First-principles data

1. Si(111), with one H on each top Si atom, then modified (H replaced by F: 7.8 per nm²), recoil ejection of F from the surface, kick along the outward normal to the F atom, which has 1 F-Si bond to the surface and is outermost, 1.15 nm² cell at 0 K, one trajectory after a recoil of 6.778 eV: r2SCAN molecular dynamics normal kinetic energy of the F atom at 6.83 fs 4.98 eV, normal kinetic energy of the F atom at 15.28 fs 2.96 eV, normal kinetic energy of the F atom at 24.37 fs 1.79 eV, normal kinetic energy of the F atom at 38.71 fs 1.01 eV, normal kinetic energy of the F atom at 57.13 fs 0.67 eV